At the a mean-field microkinetic model on RPBE//rev-vdW-DF2 (worse than guessing on published processes) level, thermal ALD of ruthenium on Ru(0001) with [RuCl2(CO)3]2 as the precursor and CH3CH(CH3)OH as the co-reactant (doses: 10 Pa for 2 s then 100 Pa for 10 s, with 5 s purges) (remark: this model missed its lab check; the model has no sink for the precursor's carbon, so any that stays limits growth; no growth of Ru; that may be false, as this functional puts deposition too far uphill) shows a net per-cycle Ru growth at 100 °C of 0.00 atoms/nm², a net per-cycle Ru growth at 200 °C of 0.00 atoms/nm² and a net per-cycle Ru growth at 300 °C of 0.040 atoms/nm².